Computed values

[transition-state theory on r²SCAN+rVV10 (no better than guessing on published processes)] bare Cu(111) versus amorphous Al2O3 with 7.2 OH per nm², initial uptake of HfCl4 after the inhibitor bis(dimethylamino)dimethylsilane (100 Pa; a full layer wherever it stays), precursor at 10 Pa (remark: this method missed its lab check on sticking probabilities; first steps on ideal surfaces, not a film's selectivity; one patch of a glass that a learned potential made; the limits are for a further step that takes 1 s or no time; the slab has a lower form; this approach missed its lab check on selectivity): lower limit of log10 r_uptake(Cu(111)) − log10 r_uptake(Al2O3) at 150 °C = -3.0, upper limit of log10(R_Cu(111)/R_Al2O3) for uptake at 150 °C = 2.4